r2SCAN+U run on trigonal SrScPuO6 (strontium scandium plutonium oxide) (P-31c) finished: formation energy from the elements = -3.02 eV/atom
r²SCAN run on cubic BaNpF6 (barium neptunium fluoride) (Fm-3m) finished: shortest Np–F bond length = 2.17 angstrom, shortest Ba–F bond length = 2.59 angstrom